With ωB97X-D3(BJ), we obtain for the TS of the protolysis AlCl2F(g) + HF(g) → AlClF2(g) + HCl(g) (singlet path) a Al-Cl distance (breaking bond) of 2.29 Å, a Al-Cl Mayer bond order (breaking bond) of 0.70, a H-F distance (breaking bond) of 1.24 Å, a H-F Mayer bond order (breaking bond) of 0.34, a Al-F distance (forming bond) of 1.78 Å and a Al-F Mayer bond order (forming bond) of 0.72.